{"compound": "La2Bi2O4TeSe", "space_group": "Pm, #6", "method": "HSE06", "energy of mixing ΔE_mix (reference states: LaBiO2Se and LaBiO2Te, both in space group P21/m) [meV/atom]": 11.76}